Simulation summary

| formula | symmetry | theory | remark | E − E(P3m1) [meV/atom] |
|---|---|---|---|---|
| SiC | P6₃/mmc | LAK | doubtful: it includes the strain energy of another functional's geometry | 912.7 |